gaseous AlEtCl2, name: dichloro(ethyl)aluminium
functional: G0W0@ωB97X-D3(BJ)//ωB97X-D3(BJ)
remark: not checked against measurements
binding energy of occupied level 8 (counted from the highest, with levels of like energy grouped): 14.7 eV
binding energy of occupied level 9 (counted from the highest, with levels of like energy grouped): 15.5 eV
binding energy of occupied level 10 (counted from the highest, with levels of like energy grouped): 15.7 eV
binding energy of occupied level 11 (counted from the highest, with levels of like energy grouped): 20.6 eV
binding energy of occupied level 12 (counted from the highest, with levels of like energy grouped): 24.3 eV
binding energy of occupied level 13 (counted from the highest, with levels of like energy grouped): 25.0 eV

gaseous SnCp(OH), name: (cyclopentadienyl)(hydroxo)tin
functional: G0W0@ωB97X-D3(BJ)//ωB97X-D3(BJ)
remark: not checked against measurements
binding energy of occupied level 8 (counted from the highest, with levels of like energy grouped): 14.2 eV
binding energy of occupied level 9 (counted from the highest, with levels of like energy grouped): 16.2 eV
binding energy of occupied level 10 (counted from the highest, with levels of like energy grouped): 17.3 eV
binding energy of occupied level 11 (counted from the highest, with levels of like energy grouped): 17.9 eV
binding energy of occupied level 12 (counted from the highest, with levels of like energy grouped): 22.3 eV
binding energy of occupied level 13 (counted from the highest, with levels of like energy grouped): 26.7 eV

gaseous SbOBr3, name: tribromooxoantimony
functional: G0W0@ωB97X-D3(BJ)//ωB97X-D3(BJ)
remark: not checked against measurements
binding energy of occupied level 8 (counted from the highest, with levels of like energy grouped): 25.0 eV
binding energy of occupied level 9 (counted from the highest, with levels of like energy grouped): 25.7 eV
binding energy of occupied level 10 (counted from the highest, with levels of like energy grouped): 28.3 eV

gaseous Mg(OiPr)2, name: diisopropoxomagnesium
functional: G0W0@ωB97X-D3(BJ)//ωB97X-D3(BJ)
remark: not checked against measurements
binding energy of occupied level 8 (counted from the highest, with levels of like energy grouped): 18.9 eV
binding energy of occupied level 9 (counted from the highest, with levels of like energy grouped): 22.2 eV
binding energy of occupied level 10 (counted from the highest, with levels of like energy grouped): 24.0 eV
binding energy of occupied level 11 (counted from the highest, with levels of like energy grouped): 29.4 eV

gaseous ZnCl(iPr-amd), name: chloro(N,N'-diisopropylacetamidinato)zinc
functional: G0W0@ωB97X-D3(BJ)//ωB97X-D3(BJ)
remark: not checked against measurements
binding energy of occupied level 8 (counted from the highest, with levels of like energy grouped): 12.3 eV
binding energy of occupied level 9 (counted from the highest, with levels of like energy grouped): 12.7 eV
binding energy of occupied level 10 (counted from the highest, with levels of like energy grouped): 12.8 eV
binding energy of occupied level 11 (counted from the highest, with levels of like energy grouped): 13.1 eV
binding energy of occupied level 12 (counted from the highest, with levels of like energy grouped): 13.8 eV
binding energy of occupied level 13 (counted from the highest, with levels of like energy grouped): 14.4 eV

gaseous AlCl2(OCH2CF3), name: dichloro(2,2,2-trifluoroethoxo)aluminium
functional: G0W0@ωB97X-D3(BJ)//ωB97X-D3(BJ)
remark: not checked against measurements
binding energy of occupied level 8 (counted from the highest, with levels of like energy grouped): 15.9 eV
binding energy of occupied level 9 (counted from the highest, with levels of like energy grouped): 16.6 eV
binding energy of occupied level 10 (counted from the highest, with levels of like energy grouped): 16.6 eV
binding energy of occupied level 11 (counted from the highest, with levels of like energy grouped): 17.5 eV
binding energy of occupied level 12 (counted from the highest, with levels of like energy grouped): 17.6 eV
binding energy of occupied level 13 (counted from the highest, with levels of like energy grouped): 18.3 eV

gaseous C2H5I, name: iodoethane
functional: G0W0@ωB97X-D3(BJ)//ωB97X-D3(BJ)
remark: not checked against measurements
binding energy of occupied level 8 (counted from the highest, with levels of like energy grouped): 21.9 eV
binding energy of occupied level 9 (counted from the highest, with levels of like energy grouped): 25.2 eV

gaseous AlMe2Ph, name: dimethyl(phenyl)aluminium
functional: G0W0@ωB97X-D3(BJ)//ωB97X-D3(BJ)
remark: not checked against measurements
binding energy of occupied level 8 (counted from the highest, with levels of like energy grouped): 14.0 eV
binding energy of occupied level 9 (counted from the highest, with levels of like energy grouped): 14.3 eV
binding energy of occupied level 10 (counted from the highest, with levels of like energy grouped): 14.8 eV
binding energy of occupied level 11 (counted from the highest, with levels of like energy grouped): 15.3 eV
binding energy of occupied level 12 (counted from the highest, with levels of like energy grouped): 17.0 eV
binding energy of occupied level 13 (counted from the highest, with levels of like energy grouped): 19.3 eV